Simulation summary

amorphous InGaZnO4, O atom (bonded to 2 In and 1 Ga; 2.55 Å from the defect) at an O vacancy holding one H (charge -1; as H on metal; the missing O was bonded to 3 In and 1 Zn; nearest metals Zn at 1.7 Å, In at 2.0 Å, In at 2.3 Å, In at 2.3 Å and Zn at 3.0 Å) / LAK on r²SCAN geometries (remark: such values missed their lab check; a learned potential made the glass; it may ionize in a larger cell; metals trap two of the electrons, and in HSE06 such forms are almost never as stable as charge +1) / nuclear quadrupole coupling constant C_Q of ¹⁷O 3.45 MHz